Computed values

According to r2SCAN meta-GGA, Ni12Sn3Sb (space group P4/mmm) has an occupation n_5s per Sb atom of 1.6, an E_F-referenced center of mass of the occupied Sb 5s partial DOS of -11.03 eV, an occupation n_5p per Sb atom of 3.5 and an E_F-referenced center of mass of the occupied Sb 5p partial DOS of -5.51 eV.

According to r2SCAN meta-GGA, Sc6CO2N3 (space group C2/m) has an occupation n_3d per Sc atom of 1.5, an E_F-referenced center of mass of the occupied Sc 3d partial DOS of -3.97 eV, an occupation n_2p per C atom of 3.5, an E_F-referenced center of mass of the occupied C 2p partial DOS of -2.48 eV, an occupation n_2p per O atom of 5.0 and an E_F-referenced center of mass of the occupied O 2p partial DOS of -6.16 eV.

At the r2SCAN+rVV10 level, C11H13N5O4S (space group P-1) shows an occupation n_2p per C atom of 2.5, a C 2p-band center vs. VBM (occupied states) of -5.78 eV, an occupation n_1s per H atom of 0.6, a H 1s-band center vs. VBM (occupied states) of -6.34 eV, an occupation n_2p per O atom of 4.4 and an O 2p-band center vs. VBM (occupied states) of -4.85 eV.

According to r2SCAN+rVV10, C10H9I3N2 (space group P-1) has an occupation n_5p per I atom of 5.2 and an I 5p-band center vs. VBM (occupied states) of -1.30 eV.